| formula | space group | functional | formation energy per atom [eV per atom] |
|---|---|---|---|
| Hf4O2AsTe | P-6m2, No. 187 | optB88-vdW | -1.46 |